DFT results

Within HSE06, a (112) slab of Ag₂MgSiS₄ (I4̄, No. 82) (S-terminated, with 2 S beneath, from the bulk band edges) is found to have an ionization potential (IP) of 7.02 eV.